TM gives Al substituting for Ga (next to 3 As and 1 P) in Ga7P4As3 (space group Imm2) (1 in 14) a calculated max. energy gap near E_F of 1.293 eV and a calculated HOMO-LUMO gap of 1.293 eV.

GGA-PBEsol predicts that Y4CuSn8 (space group Pmm2, no. 25) (remark: doubtful) has a DOS within ~0.4 eV of E_F of 0.368 states/eV per atom.